crystal	space group	method	volume [A^3/atom]
InGaBP3	Cm	MACE-MPA-0 (machine-learned potential)	19.1